At the DFT (LDA) level, WTi₄ intermetallic [C2/m] shows an electronic DOS in a window of about ±0.2 eV centered on the Fermi energy of 1.437 states/eV per atom.